## clean Mo(110) vs. amorphous Ta₂O₅ with 4.7 OH/nm², initial uptake of MoCl5 after the inhibitor aniline (100 Pa; a layer with a one-molecule gap in each cell wherever it stays), P_prec = 10 Pa
transition-state theory on optB88-vdW//r2SCAN+rVV10 (no better than guessing on published processes) results
remark: r2SCAN+rVV10 missed its lab check on sticking probabilities; first steps on ideal surfaces, not a film's selectivity; one patch of a glass that a learned potential made; the limits are for a further step that takes 1 s or no time; the slab has a lower form; this approach missed its lab check on selectivity; uptake on Mo(110) may be too high; uptake on Ta2O5 may be too low
lower bound on log10(r_uptake on Mo(110) / r_uptake on Ta₂O₅) at 250 °C: 1.0
upper end of the range of log10(rate on Mo(110) / rate on Ta₂O₅) for uptake at 250 °C: 2.2